crystal	space group	system	theory	remark	residual (zero-temperature) resistivity [μΩ cm]	ρ_res/c (c = defect concentration) [μΩ cm per % of sites]
cubic tantalum(III) nitride (TaN)	Fm-3m, no. 225	randomly distributed Ta vacancies, Ta-site fraction 12%, overall site fraction 5.8/100, no phonons, direction-averaged	LDA + Kubo-Greenwood on PBEsol geometries	not checked against measurements; the perfect host distorts too; part may come from the host's own distortion	98.2	17
orthorhombic nickel monosilicide (NiSi)	Pnma, no. 62	random distribution of interstitial carbon, 3.1 per 100 lattice sites, initial site selected by a machine-learning potential, static lattice, directionally averaged	r2SCAN + Kubo-Greenwood on PBEsol geometries	not checked against measurements; the interstitials may not be on their most stable site; another site could change it twofold or more; many defects may have changed form on relaxing	82.5	26